Within ωB97X-D3(BJ), gaseous PCl2(SMe)⁻ (doublet, anion of: dichloro(methanethiolato)phosphine) is found to have a vibrational zero-point energy of 1.135 eV, a harmonic wavenumber of the lowest-frequency vibration of 22 cm⁻¹ and a maximum harmonic wavenumber ν̃_max of 3189 cm⁻¹.
Within ωB97X-D3(BJ), gaseous nPrSH (name: 1-propanethiol) is found to have a vibrational zero-point energy of 2.843 eV.
gaseous PdF3⁻ (singlet, anion of: palladium trifluoride) was studied in ωB97X-D3(BJ), where its vibrational zero-point energy equals 0.132 eV.
gaseous NiCp⁺ (triplet, cation of: (cyclopentadienyl)nickel) was studied in ωB97X-D3(BJ), where its vibrational zero-point energy equals 2.320 eV.
gaseous SnH(OMe) (name: hydrido(methoxo)tin) was studied in ωB97X-D3(BJ), where its vibrational zero-point energy equals 1.285 eV, its harmonic wavenumber of the lowest-frequency vibration equals 108 cm⁻¹ and its maximum harmonic wavenumber ν̃_max equals 3089 cm⁻¹.
gaseous MeCp (name: methylcyclopentadienyl radical) was studied in ωB97X-D3(BJ), where its vibrational zero-point energy equals 2.933 eV.
Within ωB97X-D3(BJ), gaseous Ru(PH3)⁻ (doublet, anion of: (phosphine)ruthenium) (remark: a ground state's spin is unsure) is found to have a vibrational zero-point energy of 0.709 eV, a harmonic wavenumber of the lowest-frequency vibration of 430 cm⁻¹ and a maximum harmonic wavenumber ν̃_max of 2297 cm⁻¹.
gaseous SnBr2I (name: dibromoiodotin) was studied in ωB97X-D3(BJ), where its vibrational zero-point energy equals 0.059 eV.
Within ωB97X-D3(BJ), gaseous H2CS⁻ (doublet, anion of: thioformaldehyde) is found to have a vibrational zero-point energy of 0.610 eV.
gaseous SnCl(NMe2)⁻ (doublet, anion of: chloro(dimethylamido)tin) was studied in ωB97X-D3(BJ), where its vibrational zero-point energy equals 2.221 eV.
gaseous CuO⁺ (triplet, cation of: copper monoxide) was studied in ωB97X-D3(BJ), where its vibrational zero-point energy equals 0.028 eV and its vibrational frequency (harmonic) equals 451 cm⁻¹.
Within ωB97X-D3(BJ), gaseous SiH2Et⁻ (singlet, anion of: ethyldihydridosilicon) is found to have a vibrational zero-point energy of 2.147 eV.
gaseous MoSF2⁺ (doublet, cation of: difluorosulfidomolybdenum) was studied in ωB97X-D3(BJ), where its vibrational zero-point energy equals 0.172 eV.
Within ωB97X-D3(BJ), gaseous SnH3(OH)⁻ (doublet, anion of: trihydrido(hydroxo)tin) (remark: the ion is at best metastable) is found to have a vibrational zero-point energy of 0.800 eV, a harmonic wavenumber of the lowest-frequency vibration of 117 cm⁻¹ and a maximum harmonic wavenumber ν̃_max of 3858 cm⁻¹.
Within ωB97X-D3(BJ), gaseous CHFI (name: fluoroiodomethyl radical) is found to have a vibrational zero-point energy of 0.449 eV.
gaseous MgCp(SMe)⁺ (doublet, cation of: (cyclopentadienyl)(methanethiolato)magnesium) was studied in ωB97X-D3(BJ), where its vibrational zero-point energy equals 3.349 eV.
gaseous Cr(acac)⁻ (septet, anion of: (acetylacetonato)chromium) was studied in ωB97X-D3(BJ), where its vibrational zero-point energy equals 3.033 eV.
Within ωB97X-D3(BJ), gaseous IrMe(CO)4 (name: tetracarbonyl(methyl)iridium) is found to have a vibrational zero-point energy of 1.913 eV.
Within ωB97X-D3(BJ), gaseous c-C4H3F5⁺ (doublet, cation of: 1,1,2,2,3-pentafluorocyclobutane) is found to have a vibrational zero-point energy of 1.944 eV.
Within ωB97X-D3(BJ), gaseous SiH2(NsBu2) (name: (di-sec-butylamido)dihydridosilicon) is found to have a vibrational zero-point energy of 7.354 eV.
gaseous Mo(NtBu)2(NMe2)⁺ (singlet, cation of: bis(tert-butylimido)(dimethylamido)molybdenum) was studied in ωB97X-D3(BJ), where its vibrational zero-point energy equals 9.228 eV.
gaseous Mg(CF3)2⁻ (doublet, anion of: bis(trifluoromethyl)magnesium) was studied in ωB97X-D3(BJ), where its vibrational zero-point energy equals 0.662 eV.
gaseous MoO2I2⁻ (doublet, anion of: diiododioxomolybdenum) was studied in ωB97X-D3(BJ), where its vibrational zero-point energy equals 0.204 eV, its harmonic wavenumber of the lowest-frequency vibration equals 56 cm⁻¹ and its maximum harmonic wavenumber ν̃_max equals 1031 cm⁻¹.
Within ωB97X-D3(BJ), gaseous Si(CF3)F2 (name: difluoro(trifluoromethyl)silicon) is found to have a vibrational zero-point energy of 0.544 eV, a harmonic wavenumber of the lowest-frequency vibration of 48 cm⁻¹ and a maximum harmonic wavenumber ν̃_max of 1206 cm⁻¹.
Within ωB97X-D3(BJ), gaseous SiHMe(OEt)⁺ (singlet, cation of: ethoxohydrido(methyl)silicon) is found to have a vibrational zero-point energy of 3.181 eV.
Within ωB97X-D3(BJ), gaseous ZnEt(OMe)⁺ (doublet, cation of: ethyl(methoxo)zinc) is found to have a vibrational zero-point energy of 2.821 eV.
gaseous RhH2F⁺ (quartet, rearranged, cation of: fluorodihydridorhodium) was studied in ωB97X-D3(BJ) (remark: a ground state's spin is unsure), where its vibrational zero-point energy equals 0.430 eV.
gaseous Zn(allyl)Me⁺ (doublet, cation of: (allyl)(methyl)zinc) was studied in ωB97X-D3(BJ), where its vibrational zero-point energy equals 2.845 eV.
gaseous ReO2H⁺ (doublet, cation of: hydridodioxorhenium) was studied in ωB97X-D3(BJ), where its vibrational zero-point energy equals 0.379 eV.
Within ωB97X-D3(BJ), gaseous Ir(CO)3(NO)⁻ (doublet, anion of: tricarbonyl(nitrosyl)iridium) is found to have a vibrational zero-point energy of 0.823 eV.
Within ωB97X-D3(BJ), gaseous ZnH(SiH3)⁺ (doublet, cation of: hydrido(silyl)zinc) is found to have a vibrational zero-point energy of 0.776 eV, a harmonic wavenumber of the lowest-frequency vibration of 195 cm⁻¹ and a maximum harmonic wavenumber ν̃_max of 2327 cm⁻¹.
Within ωB97X-D3(BJ), gaseous W(tBu)F5 (name: (tert-butyl)pentafluorotungsten) is found to have a vibrational zero-point energy of 3.677 eV.